Nb-Mo compound NbMo [Cmm2], W_Nb center (site 3 of 3), with 16.7% tungsten
functional: PBEsol
mean density of states in a window of roughly ±0.4 eV centred on EF: 0.637 states/eV per atom

Mg2SeTe [Pmn21], Sb substituting for Te, 1 in 8
functional: r2SCAN
a-axis lattice constant: 4.302 angstrom
unit-cell parameter b: 7.733 angstrom
length of lattice vector c: 7.145 angstrom
avg. dopant–NN distance (4 neighbors): 2.807 angstrom
ΔV/V (per-atom volumes): 0.000 %

Tl2InSbS4 [I-42m]
functional: WC
hole effective mass mh* harmonically averaged over directions: 0.604 m0

cobalt phosphide (CoP) [Pnma], (100) facet, 7.5 Å thick
functional: MACE-MPA-0 (machine-learned potential)
γ_surf: 2.1 J/m2

Hg2Cd4S3Se3 [P3m1], Ga_Hg center (next to 4 S), with 16.7% gallium
functional: PBE
remark: doubtful: the moment doesn't fit the electron count, so bands are partly filled on this k-mesh
net μ_spin per cell: 0.538 μ_B
highest spin moment of any atom: 0.041 μ_B

GaAlP2 [P3m1], (11-20) surface, 3.8 Å film
functional: PBEsol
γ_surf: 0.7 J/m2

Sr (001) [Im-3m], 21.0 Å thick
functional: r2SCAN
remark: doubtful
mean density of states in a window of roughly ±0.2 eV centred on EF: 1.563 states/eV per atom

LuCuNI [P3m1], (11-20) surface, 3.7 Å film
functional: HSEsol
calculated smallest valence-to-conduction band gap at the same k-point: 2.792 eV